compound, symmetry, system, functional, result
MnFe₂Pt₂Ni₅ intermetallic, P4mm, -, GGA-PBEsol, lattice constant a 2.615 Å; lattice constant c 17.42 Å; density 11.86 g/cm³; mean distance to the nearest neighbour 2.506 Å
La₄Pt₂Pd₂As₃P, C2, -2% biaxial strain in the (001) plane, r²SCAN, lattice constant a 8.523 Å; lattice constant b 14.76 Å; lattice constant c 9.281 Å; density 9.057 g/cm³; mean distance to the nearest neighbour 2.671 Å; shortest distance from As to its first shell of neighbours 2.478 Å
In5GaN2As4, Cm, -3% biaxial strain in the (010) plane, r²SCAN, lattice constant a 20.25 Å; lattice constant b 4.092 Å; lattice constant c 6.803 Å; density 6.074 g/cm³; mean distance to the nearest neighbour 2.299 Å; shortest distance from As to its first shell of neighbours 2.473 Å
MnNb₂S₄Se₂, P3m1, no spin, rVV10, lattice constant a 3.351 Å; lattice constant c 18.77 Å; density 4.794 g/cm³; mean distance to the nearest neighbour 2.480 Å